Simulation summary

[PBEsol] Ta2WMo2 (I4mm): c33 = 441.7 GPa, c44 = 91.11 GPa
[PBEsol] TiCuAl3 (P3m1): c33 = 199.4 GPa, c44 = 48.32 GPa, Poisson's ratio ν_H in the Hill approximation = 0.290, longitudinal sound velocity v_l (polycrystalline) = 6.514 km/s, shear sound speed (polycrystalline) = 3.545 km/s, elastic Debye temperature θ_D = 464.8 K